Computed values

With r2SCAN+rVV10, we obtain for NaPO2F2 [C2/c] a D_calc of 2.65 g/cc, an energy relative to the most stable decomposition products of 30 meV/atom and a cohesive energy E_c of 4.68 eV per atom.